At the r²SCAN level, SrTe2 (No. 140) shows a volume of 35 Å³ per atom.